First-principles data

decomposition of surface-bound CH3C(C)CH2 to surface-bound CH3C(C)CH and hydrogen adatom on Mo(110) / harmonic transition-state theory on RPBE//rev-vdW-DF2 / decadic logarithm of the forward rate coefficient in s⁻¹ at 200 °C: 10.1 / decadic logarithm of the forward rate coefficient in s⁻¹ at 300 °C: 10.7 / decadic logarithm of the forward rate coefficient in s⁻¹ at 400 °C: 11.1 / base-10 logarithm of the per-site reverse rate constant in s⁻¹ at 300 °C and unit coverages: 5.0
SiF2-Si + H2O2 reaction (aqueous Si-Si oxidation, Si(100) modeled as an edge of the H-terminated Si10 cage), 3 additional explicit water molecules, 1 M etchant, stepwise oxidation / r2SCAN-D4/SMD//B3LYP-D4 (remark: this method missed its lab check; in ωB97M-V/SMD it lies below a neighboring minimum, so is no barrier from that side) / activation free energy ΔG‡ from the isolated reactants to TS1 at 25 °C (H transfer with formation of the Si-O bond): 27.6 kJ mol⁻¹
polar orthorhombic (Pca21) ZrO2 with In on 12.5% of the cation sites and Ta on 12.5% of the cation sites, stress-free, one quasi-random Zr24In4Ta4O64 cell, single domain, axis 1 the long one and 3 along the polarization as counted from fluorite / DFT (LDA) (remark: not checked against measurements) / elastic tensor component C44: 84 GPa / elastic tensor component C55: 85 GPa / elastic tensor component C66: 122 GPa
SiH3(NMe2) adsorbed on bare Si0.5Ge0.5(100), with buckled dimers (p(2×2)), coverage 0.82 per nm², reacted: split into SiH3 (on Ge) and C2H6N (on Si), 1 Si-N bond opened / rev-vdW-DF2//r2SCAN+rVV10 (remark: the same calculation in r2SCAN+rVV10 missed its lab check; one random arrangement of the alloy; other products may be lower) / reactive chemisorption energy, gas-phase reference (negative = exothermic): -1.77 eV